Simulation summary

We ran HSE06+D3 on an isolated sheet of Sb2SSe2 (two monolayers stacked with a 180° twist, selenium above sulfur) and found that its lattice constant a is 3.955 Å, its average distance from each atom to its closest neighbor is 2.786 Å, its thickness between the outermost atoms is 16.29 Å and its interlayer separation d (center to center) is 9.669 Å.